## titanium silicide TiSi2 (#70), C54 structure, axes b < a < c, in biaxial tension in (100), equal strains in the plane, free along its normal
DFT-r2SCAN results
remark: past the first instability in r2SCAN
distance between the Ti-Si neighbours that the load stretches most (at 10% biaxial strain): 2.782 Å
distance between the Ti-Si neighbours that the load stretches most (at 12% biaxial strain): 2.830 Å
distance between the Ti-Si neighbours that the load stretches most (at 14% biaxial strain): 2.876 Å
distance between the Ti-Si neighbours that the load stretches most (at 16% biaxial strain): 2.919 Å